{"compound": "Nb4Pd5", "space_group": "I4/mmm, no. 139", "system": "Vac_Nb[0], 27-atom supercell, Nb-rich conditions", "method": "rev-vdW-DF2", "remark": "doubtful: it includes the strain energy of another functional's geometry", "E_f [eV]": 2.2}